{"formula": "dissociative (e,2e) reaction of gas-phase GeH2Cl2 leading to neutral GeH2Cl and the Cl⁺ ion", "xc": "ωB97M-V//ωB97X-D3(BJ)", "remark": "not checked against measurements", "E_th (thermochemical, 0 K) [eV]": 17.05}